Calculated properties

KAg3Au2 [P6/mmm] by r2SCAN => formation energy per atom -0.1 eV atom⁻¹
CrP2 [C2/m] by r2SCAN => formation energy per atom -0.3 eV atom⁻¹
diopside (CaMgSi2O6) [C2/c] by r2SCAN+rVV10 => formation energy per atom -3.2 eV atom⁻¹; vs observed: formation enthalpy -3210.8 kJ/mol, or -3.3277 eV/atom (diopside, 298.15 K)
Y2Hf3Ge4 [Pnma] by r2SCAN => formation energy per atom -0.9 eV atom⁻¹
Fe3Pt [P4/mmm] by r2SCAN => formation energy per atom -0.2 eV atom⁻¹
EuCd7Zn8Te8Se8 [R3m] by r2SCAN+rVV10 => formation energy per atom -0.7 eV atom⁻¹
BaB2C2 [P4/mbm] by r2SCAN => formation energy per atom -0.3 eV atom⁻¹
Na2Li4LaSb2As [R3m] by r2SCAN+rVV10 => formation energy per atom -0.9 eV atom⁻¹
MgTe [R-3] by r2SCAN+rVV10 => formation energy per atom -0.9 eV atom⁻¹; vs observed: MgTe (wurtzite (B4), P63mc): formation enthalpy -208 kJ/mol, or -1.08 eV/atom (298 K)
CaHg2Cd2O4(OH)Cl [C2/m] by HSE06+D3 => formation energy per atom -1.2 eV atom⁻¹
HfSnO3 [Pnma] by r2SCAN => formation energy per atom -2.6 eV atom⁻¹
Pb6Zr15N10 [P-3m1] by r2SCAN => formation energy per atom -1.3 eV atom⁻¹